Simulation summary

r²SCAN with HSE06 band edges gives VPt2 on c-BN(110) (remark: this method failed its lab check) an electron barrier of 3.32 eV and a hole barrier of 2.46 eV.

r²SCAN+rVV10 with HSE06 band edges gives bismuth iridate (111) on RbSmO₂ (0001) (remark: this method failed a lab check: a barrier's change between two metals on one substrate; 4f levels left out) an electron barrier of 4.20 eV and a hole barrier of 0.68 eV.

r²SCAN+rVV10 with HSE06 band edges gives YGe₃ (010) on scandium phosphate (110) (remark: this method failed a lab check: a barrier's change between two metals on one substrate) an electron barrier of 1.14 eV and a hole barrier of 5.57 eV.

r²SCAN+rVV10 with HSE06 band edges predicts that TiW (110) [bcc (110)] on calcium titanate (001) (remark: this method failed a lab check: a barrier's change between two metals on one substrate) has an electron barrier of 0.21 eV and a hole barrier of 3.71 eV.

r²SCAN with HSE06 band edges gives a nickel contact to AlGaN₂ (10-10) (remark: this method failed its lab check) an electron barrier of 2.19 eV and a hole barrier of 2.00 eV.

r²SCAN with HSE06 band edges gives a lanthanum contact to 3C-SiC (110) (remark: this method failed its lab check) an electron barrier of 0.59 eV and a hole barrier of 1.64 eV.

r²SCAN with HSE06 band edges gives Au2Ga on SiGe(110) (remark: this method failed its lab check) an electron barrier of 0.89 eV and a hole barrier of 0.14 eV.

r²SCAN with HSE06 band edges predicts that a LaRh₂ contact to AlGaN₂ (0001) (remark: this method failed its lab check) has an electron barrier of 1.38 eV and a hole barrier of 2.80 eV.

r²SCAN+rVV10 with HSE06 band edges predicts that Ca(111) on Sc2O3(110) (bixbyite structure) has an electron barrier of 1.06 eV.

r²SCAN+rVV10 with HSE06 band edges gives the iridium (111)/calcium tungstate (001) (scheelite type) interface an electron barrier of 1.66 eV.

r²SCAN with HSE06 band edges gives a cobalt distannide contact to SiGe (001) (remark: this method failed its lab check) an electron barrier of 0.79 eV and a hole barrier of 0.24 eV.

r²SCAN+rVV10 with HSE06 band edges gives Pm-3m RuAl(100) on Cmc21 Sr2Nb2O7(010) (remark: this method failed a lab check: a barrier's change between two metals on one substrate) an electron barrier of -0.07 eV and a hole barrier of 4.12 eV.